1. 4H-SiC (P63mc, #186), substitutional Cl on the C site, 4H polytype, charge +2, spin 1/2, on the hexagonal site of C, about Cs symmetry, nucleus: Cl with 4 Si at 2.26 to 2.50 Å, part of the defect, 2.5 Å from the atom with the most spin: PBEsol on HSE06 geometries (remark: the isotropic part lacks core polarization; in a test radical the isotropic part was over 25% off the all-electron value) ³⁵Cl isotropic hyperfine coupling constant 79.3 MHz, anisotropic ³⁵Cl hyperfine parameter b (A∥ = a + 2b) 1.75 MHz